First-principles data

Mg2Zn3Se5 (I-4m2)
functional: r²SCAN
energy of formation: -1.1 eV/atom